Calculated properties

hybrid DFT (HSE06) predicts that MgAgAlSe3 (Cm) has a minimum distance from Mg to its nearest neighbors of 2.533 Å and a longest Mg–neighbour distance in the first coordination sphere of 2.619 Å.
DFT (r2SCAN) predicts that Mg2Hf2Pt4SbAs3 (C2) has a minimum distance from Mg to its nearest neighbors of 2.663 Å and a longest Mg–neighbour distance in the first coordination sphere of 3.103 Å.
DFT (r2SCAN) predicts that Mg2Ni2Si3 (C2/m) has a minimum distance from Mg to its nearest neighbors of 2.559 Å and a longest Mg–neighbour distance in the first coordination sphere of 3.066 Å.
hybrid DFT (HSE06) predicts that MgV5O12 (C2) has a minimum distance from Mg to its nearest neighbors of 2.054 Å and a longest Mg–neighbour distance in the first coordination sphere of 2.165 Å.
rev-vdW-DF2 predicts that Mg3Sn4GeO8 (Pm) has a minimum distance from Mg to its nearest neighbors of 1.935 Å and a longest Mg–neighbour distance in the first coordination sphere of 2.286 Å.
DFT (r2SCAN) gives Mg3Al2SiO8 (Cm) a minimum distance from Mg to its nearest neighbors of 1.879 Å and a longest Mg–neighbour distance in the first coordination sphere of 2.037 Å.
DFT-PBEsol predicts that Mg2Zn2SiGeO8 (Cm) has a minimum distance from Mg to its nearest neighbors of 1.965 Å and a longest Mg–neighbour distance in the first coordination sphere of 2.347 Å.